Computed values

* tetragonal WMn2Si (P4/mmm), neutral W monovacancy (V_{W}), 32-atom host supercell: OFR2 largest local magnetic moment (spin contribution) 0.945 μB
* tetragonal NpOSe (P4/nmm): PBEsol+U largest local magnetic moment (spin contribution) 2.897 μB